When Ca(BF4)2 (calcium tetrafluoroborate) (C2/m) is calculated with r²SCAN, the 44 component of the elastic stiffness tensor in Voigt notation is 21.4 GPa, the 55 component of the elastic stiffness tensor in Voigt notation is 17.6 GPa, the 66 component of the elastic stiffness tensor in Voigt notation is 23.0 GPa, the 15 component of the elastic stiffness tensor in Voigt notation is 10.4 GPa, the 25 component of the elastic stiffness tensor in Voigt notation is -20.2 GPa and the 35 component of the elastic stiffness tensor in Voigt notation is -2.5 GPa.